DFT results

single Mg adatom at a type-A step edge (square microfacet) of Ir(111); r2SCAN+rVV10; nearest-neighbor Ir distance at the step foot 2.69 angstrom; Bader charge at the step's foot 1.53 e; absolute value of the Hirshfeld magnetic moment at the step's foot 0.00 Bohr magnetons